Simulation summary

| crystal | symmetry | case | method | remark | result |
|---|---|---|---|---|---|
| TiSi3O8 | P3m1, No. 156 | - | r²SCAN+rVV10 | - | calculated lowest direct band-gap energy E_dir 4.833 eV |
| AlRuLa2O6 | P4/mmm, No. 123 | - | PET-OMat-S (machine-learned potential) | without LO-TO splitting | highest phonon wavenumber at q = 0 (without LO–TO splitting) 725 1/cm |
| SrMgFeH6 | F-43m | - | MACE-MPA-0+D3(BJ) (machine-learned potential) | - | bulk modulus K 66 GPa |
| PtSnZr2Se8 | - | 2D sheet | GGA-PBE | - | ⟨d_NN⟩ 2.612 Å; vertical distance between the top and bottom atoms 3.246 Å; cell parameter a 7.573 Å; lattice parameter b 13.08 Å; average nearest-neighbor distance at the 3-coordinate Se site 2.683 Å |